Computed values

compound & system & method & avg. d(Ge–O_phosphoryl) [angstrom] & mean bond length ⟨Ge–OH⟩ [angstrom] & mean Ge–O(aqua) distance [angstrom] & number of H-bonds donated by the solute to the outer waters & no. of H-bonds accepted from outer H₂O \\
\hline
aqueous [Ge(H2PO4)(OH)(H2O)] & trigonal pyramidal, singlet, ligand bound by 1 phosphoryl O, protonated at phosphoryl O ×2; ligand, in any protonation state: phosphate & B3LYP-D4/C-PCM with 12 explicit outer waters & 1.944 & 1.861 & 2.135 & 4 & 5 \\